Simulation summary

PBEsol on rescaled r2SCAN geometries run on tantalum(III) nitride (TaN) (No. 187), brittle cleavage along a (10-10) sheet of Cr solutes occupying Ta lattice sites, WC prototype, Cr coverage 2.95 nm⁻², i.e. 1 Cr per 4 primitive in-plane cells, charge-neutral supercell, cut through an interplanar gap of 1.70 Å, one face N-terminated and the other Ta-terminated (remark: not checked against measurements; may be of another magnetic state) finished: change in the work of rigid separation from the pure host value, per chromium atom = -1.84 eV, rigid-block cohesive strength estimated at the separation of maximum traction in r2SCAN = 52.0 GPa, relative change in peak traction compared with the pure crystal, estimated at the r2SCAN peak opening = -17.3 %